DFT results

Calculations on the reaction Ni(NO)* → Ni* + NO* on Ni-terminated δ-Ni2Si(100) (axes b < a < c) with harmonic transition-state theory on rev-vdW-DF2 (remark: this method missed its lab check on barriers; an earlier saddle may be higher) yield a 200 °C forward rate constant, log10(k/s⁻¹) of 7.7, a 300 °C forward rate constant, log10(k/s⁻¹) of 8.4, a 400 °C forward rate constant, log10(k/s⁻¹) of 8.9 and a log10 of the reverse reaction rate per site in s⁻¹ at unit coverages and 300 °C of 9.5.

With harmonic transition-state theory on optB88-vdW//rev-vdW-DF2, we obtain for surface decomposition of CH3Br* to CH3* + Br* on the Si termination of tetragonal-phase MoSi2(112) (remark: the same calculation in rev-vdW-DF2 missed its lab check on barriers) a 200 °C forward rate constant, log10(k/s⁻¹) of 6.9, a 300 °C forward rate constant, log10(k/s⁻¹) of 7.8, a 400 °C forward rate constant, log10(k/s⁻¹) of 8.4, a log10 of the reverse reaction rate per site in s⁻¹ at unit coverages and 300 °C of -11.6 and a log10 of the reactive sticking coefficient at 300 °C of -3.1.

Calculations on SiCl_ads + H_ads -> HCl_ads + Si_ads on Mo5Si3(110) (Si-terminated) with harmonic transition-state theory on r2SCAN+rVV10//rev-vdW-DF2 (remark: the same calculation in rev-vdW-DF2 missed its lab check on barriers) yield a log₁₀(k1/s⁻¹), forward step, per site with θ = 1 for each adsorbed reactant, T = 200 °C of -9.9, a log₁₀(k1/s⁻¹), forward step, per site with θ = 1 for each adsorbed reactant, T = 300 °C of -5.8, a log₁₀(k1/s⁻¹), forward step, per site with θ = 1 for each adsorbed reactant, T = 400 °C of -2.9 and a log10 of the reverse reaction rate per site in s⁻¹ at unit coverages and 300 °C of 9.5.

With harmonic transition-state theory on rev-vdW-DF2, we obtain for AlH3* + RhCl3* → AlH3Cl* + RhCl2* on Rh(111) (remark: this method missed its lab check on barriers; the barrier may be far too high, as the path may not begin at the reactant's lowest pose) a log₁₀(k1/s⁻¹), forward step, per site with θ = 1 for each adsorbed reactant, T = 200 °C of 7.3, a log₁₀(k1/s⁻¹), forward step, per site with θ = 1 for each adsorbed reactant, T = 300 °C of 8.0, a log₁₀(k1/s⁻¹), forward step, per site with θ = 1 for each adsorbed reactant, T = 400 °C of 8.6 and a log10 of the reverse reaction rate per site in s⁻¹ at unit coverages and 300 °C of 0.2.